Simulation summary

Crystal; Space group; System; Theory; Remark; Result
one Ru atom on substrate-free graphene with a complex of one C vacancy and 3 N substitutionals on its rim sites; -; -; HSE06+rVV10 on r2SCAN+rVV10 geometries; the same calculation in r2SCAN+rVV10 missed its lab check; "binding energy at the global-minimum site with respect to the free atom, positive if bound 4.65 eV; saddle-point energy for permeation relative to the free atom -1.21 eV; energy at the most stable site relative to an adatom on the pristine sheet -3.29 eV; energy of the penetration transition state referenced to the adatom on the pristine sheet 0.14 eV"
one Cs atom on free-standing graphene with a six-atom hole (one ring) whose 6 rim atoms each carry one H; -; -; r2SCAN+rVV10; this method missed its lab check; "binding energy at the global-minimum site with respect to the free atom, positive if bound 1.67 eV; saddle-point energy for permeation relative to the free atom 1.75 eV; energy relative to bulk Cs at its deepest site -0.89 eV; E_TS for penetration vs. bulk Cs 2.53 eV; energy at the most stable site relative to an adatom on the pristine sheet 0.08 eV; energy of the penetration transition state referenced to the adatom on the pristine sheet 3.50 eV"
Ru; P6_3/mmc; C-C pair (interstitial C), periodic simulation cell of 96 sites; RPBE on rescaled r2SCAN geometries; "not checked against measurements; may not be converged with the cell's size; may not be converged with the k-mesh"; binding energy E_b in the most energetically favorable arrangement identified (positive values indicate attraction) 0.043 eV
one Ag atom on free-standing pristine monolayer h-BN, at 2% biaxial tension; -; -; r2SCAN+rVV10; this method missed its lab check; "binding energy at the global-minimum site with respect to the free atom, positive if bound 0.30 eV; saddle-point energy for permeation relative to the free atom 8.26 eV; energy relative to bulk Ag at its deepest site 2.86 eV; E_TS for penetration vs. bulk Ag 11.43 eV"